First-principles data

formula & space group & case & functional & result \\
\hline
CrB-type yttrium monosilicide & Cmcm, #63 & - & r2SCAN+rVV10 & shear modulus 71 GPa; Young's modulus 171 GPa \\
rhombohedral Ti$_6$Ru$_6$OsAl & R$\bar{3}$, #148 & (8$\bar{3}$$\bar{5}$2) slab & DFT-r2SCAN & work function 3.88 eV \\
Na2MgHfTe4 & P2/m & - & r2SCAN+rVV10 & bulk modulus 36 GPa \\
orthorhombic Sr$_5$Ge$_2$Te$_2$ & Cmce, #64 & - & r2SCANh & net magnetic moment 0.00 μB per atom \\